wurtzite aluminium nitride (P6_3mc, #186), Sc_Al–O_N center, charge 0, spin 1/2, about C1 symmetry, nucleus: Al with 3 N at 1.89 to 1.92 Å and 1 O at 1.96 Å, 2.94 Å from the atom with the most spin by PBEsol on HSE06 geometries (remark: the isotropic part lacks core polarization) → isotropic ²⁷Al hyperfine coupling a 122 MHz, axial ²⁷Al hyperfine coupling b (A∥ = a + 2b) 13.2 MHz
theta-aluminum(III) oxide, Va_Al–N_O center, charge -3, spin 1/2, on the Al site with 4 O at a mean 1.77 Å and the O site with 3 Al at a mean 1.83 Å, about Cs symmetry, nucleus: Al with 5 O at 1.87 to 2.06 Å and 1 N at 1.92 Å, 1.92 Å from the atom with the most spin, mean of 2 alike by DD-PBE0 on HSE06 geometries (remark: the isotropic part lacks core polarization) → isotropic ²⁷Al hyperfine coupling a -30.6 MHz, axial ²⁷Al hyperfine coupling b (A∥ = a + 2b) 2.24 MHz